With HSE06, we obtain for RhZn2Al intermetallic [I-4m2] a single-crystal elastic constant C13 of 92.50 GPa, a single-crystal elastic constant C33 of 236.8 GPa, a single-crystal elastic constant C44 of 84.00 GPa and a VRH Poisson's ratio of 0.312. Calculations on vanadium silver carbide (V2Ag2C) [R-3m] with rMS-RPBEl yield a cell volume per atom of 13.5 A^3/atom. Calculations on ordered MgSe0.5Te0.5 [P3m1] (-0.5% biaxial strain in the (0001) plane) with r2SCAN yield a strain along the (0001) plane normal of 0.425 %. Calculations on FrPtF6 [R-3m] (+1% biaxial strain in the (0001) plane) with r2SCAN (remark: without LO-TO splitting) yield a highest optical phonon frequency at Γ of 628 1/cm.